{"formula": "Ti2Mo2TeSe7", "case": "sheet", "xc": "revPBE", "remark": "doubtful: it includes the strain energy of another functional's geometry", "ΔE_mix vs. isostructural 2D TiMoSe4 and 2D TiMoTe4 [meV atom⁻¹]": 4.982}